Computed values

rev-vdW-DF2 run on CH3NH2(ads) on Ru(0001) finished: zero-point energy change on adsorption = 0.08 eV, net Bader charge on the adsorbate = 0.12 e, work function change on adsorption (one adsorbate per 1.02 nm²) = -0.95 eV, highest harmonic wavenumber of the adsorbate = 3379 cm-1
rev-vdW-DF2 run on MoF3(ads) on Mo(111) finished: zero-point energy change on adsorption = 0.02 eV, net Bader charge on the adsorbate = -1.28 e, work function change on adsorption (one adsorbate per 1.2 nm²) = 0.68 eV, highest harmonic wavenumber of the adsorbate = 463 cm-1